First-principles data

| compound | case | theory | remark | result |
|---|---|---|---|---|
| hydrogen-passivated (2×1) reconstruction of the silicon (001) surface, outside the reaction site | reaction SiCl4(g) → SiCl3* + Cl* (dissociative adsorption) at the two atoms of one dimer (bare Si and bare Si), 2.36 nm² cell | r²SCAN+rVV10 | not checked against measurements | precursor-state adsorption energy before reaction (negative = bound) -0.37 eV; reaction energy relative to the separated reactants -2.60 eV |
| SiO₂(101) surface (α-cristobalite) bearing 4.9 OH/nm² as single silanols | reaction O-H* + Si(nPr)(OMe)3 → O-Si(OMe)3* + C3H8 (first ligand exchange), 1.63 nm² cell | RPBE//r²SCAN+rVV10 | not checked against measurements | precursor-state adsorption energy before reaction (negative = bound) 0.01 eV; energy of reaction between isolated reactants and isolated products -1.36 eV; overall reaction energy at the best site found, separated reactants to separated products -1.38 eV; reaction energy to the adsorbed product state, referenced to the separated reactants, before desorption -0.83 eV; energy cost of desorbing the gaseous product from the surface -0.53 eV |
| clean (1̄11)-oriented slab of monoclinic HfO₂ | etch step PF3(g) → F (on 1 Hf) + PF2 (on 2 Hf and 1 O) (PF3 breaking its P-F bond), 1.31 nm² cell | r²SCAN+rVV10 | not checked against measurements; the path starts from an adduct | adsorption energy of the unreacted molecule (negative = exothermic) -1.49 eV |
| Si₀.₅Ge₀.₅(100) (2×1) reconstruction with one H on each atom of the dimers | etch step (*Ge)GeF3 + HF(g) → *GeH + GeF4(g) (HF breaking the last Ge-Ge back bond; once the site has reacted with 2 HF), 1.22 nm² cell | r²SCAN+rVV10 | not checked against measurements; one random arrangement of the alloy | adsorption energy of the unreacted molecule (negative = exothermic) -0.44 eV; E_rxn, isolated reactants to isolated products 0.39 eV; reaction energy to the adsorbed products, referenced to the separated reactants, excluding desorption 0.04 eV; desorption energy of the gaseous reaction product 0.35 eV |
| Ge(100)-p(2×2) with tilted dimers and no adsorbates | reaction SiMe3(NMe2) → SiMe3* + NMe2* (dissociative adsorption), 1.28 nm² cell | RPBE//r²SCAN+rVV10 | not checked against measurements | precursor-state adsorption energy before reaction (negative = bound) 0.14 eV; reaction energy relative to the separated reactants -0.02 eV |